In10Sn2O19 (Cmc21)
functional: HSE06
formation energy from the elements: -1.50 eV per atom

Ir3Te8 (R-3)
functional: PBEsol
formation energy from the elements: -0.27 eV per atom

Co3Al2B2 (Cmmm), no spin
functional: r2SCAN
formation energy from the elements: -0.32 eV per atom

Sb4As2Se3 (P-3m1)
functional: r2SCAN+rVV10
formation energy from the elements: -0.14 eV per atom

Bi8CuSi7O28 (P1)
functional: r2SCANh
formation energy from the elements: -2.03 eV per atom

CePt4B (P6/mmm)
functional: r2SCAN
formation energy from the elements: -0.85 eV per atom

Li6CdBi5 (P2/m)
functional: r2SCAN+rVV10
formation energy from the elements: -0.39 eV per atom

Ni2ZrIn (P63/mmc)
functional: r2SCAN
formation energy from the elements: -0.43 eV per atom

Zr3Nb2Ga3 (P63/mcm)
functional: r2SCAN
formation energy from the elements: -0.57 eV per atom

Ca16Ge16PN31 (C2)
functional: r2SCANh
formation energy from the elements: -0.78 eV per atom

MnFeAl4 (Cmmm), no spin
functional: r2SCAN
formation energy from the elements: -0.15 eV per atom

TiTaSb (I4/mmm)
functional: r2SCAN
formation energy from the elements: -0.17 eV per atom

CuGe2As3 (Cc)
functional: r2SCAN
formation energy from the elements: -0.07 eV per atom

La17Sn6MoO36 (P1)
functional: r2SCAN
formation energy from the elements: -3.03 eV per atom

In36RuTe17Se18 (Cm)
functional: r2SCAN+rVV10
formation energy from the elements: -0.47 eV per atom

TlCaBr3 (Cmcm)
functional: r2SCAN+rVV10
formation energy from the elements: -1.79 eV per atom

Hg7Cd16IrSe16S8 (P1)
functional: r2SCAN+rVV10
formation energy from the elements: -0.51 eV per atom

Ce2InGe2 (P4/mbm)
functional: r2SCAN
formation energy from the elements: -0.79 eV per atom

Sc2NbN3 (P-3m1)
functional: r2SCAN
formation energy from the elements: -1.90 eV per atom

TiO2 (P-3m1)
functional: HSE06
formation energy from the elements: -3.05 eV per atom
experimental value: TiO2 (phase not stated): formation enthalpy = -944 kJ/mol (298 K)

MnGeN2 (Pna21)
functional: r2SCAN
formation energy from the elements: -0.40 eV per atom

Zr5TiN6 (C2/m)
functional: r2SCAN
formation energy from the elements: -1.91 eV per atom

Be15SnSe8S8 (Cm), no spin
functional: r2SCANh
formation energy from the elements: -0.97 eV per atom

Ge4Te3Se (P-1)
functional: r2SCAN+D4
formation energy from the elements: -0.06 eV per atom

Rb2Pt2Ge (I4/mmm)
functional: optB86b-vdW
formation energy from the elements: -0.15 eV per atom

SrAl2Ge2 (P-3m1)
functional: r2SCAN
formation energy from the elements: -0.50 eV per atom

ordered Hg0.2Cd0.8Te (R3m)
functional: r2SCAN+rVV10
formation energy from the elements: -0.45 eV per atom

ilmenite AgSbO3
functional: optB86b-vdW
formation energy from the elements: -1.05 eV per atom

CaZn2AlSi (I4mm)
functional: r2SCAN
formation energy from the elements: -0.33 eV per atom

ordered InSb0.25As0.75 (P-43m)
functional: PBEsol
formation energy from the elements: -0.15 eV per atom

mu-Mo6Fe7
functional: PBEsol
formation energy from the elements: -0.04 eV per atom

Cs2ZrO3 (Cmcm)
functional: r2SCAN
formation energy from the elements: -2.67 eV per atom